First-principles data

crystal; space group; functional; remark; bulk modulus [GPa]; expt.
rock salt CdS; Fm-3m, cubic; MACE-MPA-0 (machine-learned potential); -; 71; CdS (hexagonal, P63mc): bulk modulus = 59 GPa (293 K, polycrystal average from single-crystal data)
PtTe4W; P2/m, monoclinic; rev-vdW-DF2; -; 42; -
BiCo2O6Ti; R3, rhombohedral; PET-OMat-S (machine-learned potential); -; 139; -
AuCu3Sn4; P2/m; SevenNet-l3i5 (machine-learned potential); -; 74; -
Cu5Pt; P-3m1, trigonal; EAM (force field); -; 138; -
Nb3ReS8; R3m; GFN1-xTB (tight binding); -; 68; -
Al2CuNi; P4/mmm, tetragonal; revPBE; -; 135; -
ScTaVZr; Pmm2, orthorhombic; GGA-PBEsol; -; 117; -
PbSiSn2; R3m, rhombohedral; SevenNet-0 (machine-learned potential); doubtful: it relaxed to a cell whose proportions differ from the given one's by over 8%; 38; -
NbTaW; Amm2, orthorhombic; MACE-MPA-0 (machine-learned potential); -; 239; -
Ga2SeTe; P3m1, trigonal; MACE-MPA-0+D3(BJ) (machine-learned potential); -; 31; -
MgS2TeZn2; Imm2, orthorhombic; MACE-MPA-0 (machine-learned potential); -; 51; -
MoN2Zr; R-3m, rhombohedral; MACE-MPA-0 (machine-learned potential); -; 225; -
Li6O8SiW; Pm, monoclinic; PET-OMAD-S (machine-learned potential); -; 64; -
Al2SbAs; R3m; GGA-PBE; -; 56; -
Nb8Ni2SbSi; P422, tetragonal; PET-OMat-S (machine-learned potential); -; 172; -